DFT results

Q: What does RPBE on r2SCAN+rVV10 geometries give for a shorted MIM capacitor with a wurtzite Al<sub>0.67</sub>Sc<sub>0.33</sub>N(0001) dielectric and Al(111) electrodes (8 cation planes thick, ordered alloy with zigzag chains of the rarer cation, fcc Al strained to fit the film, abrupt single-domain model, with 1/3 N added for each outermost cation at its top interface, polarized away from the top interface) (remark: not checked against measurements; an electrode reconstructed)?
A: The internal electric field along the film normal (positive along the polarization) is 1.5 MV/cm.